Simulation summary

orthorhombic SrPtGa3 [Cmcm] was studied in r2SCAN, where its volume equals 20.1 Å³ per atom. tetragonal ZrPt2Si2 [P4/nmm] was studied in PET-OMat-S (machine-learned potential), where its volume equals 16.3 Å³ per atom. Within r2SCAN, tetragonal SrCaAl4Po8 [P422] is found to have a volume of 35.5 Å³ per atom. rhombohedral Rh4P4SeS3 [R3] was studied in BEEF-vdW, where its volume equals 15.9 Å³ per atom.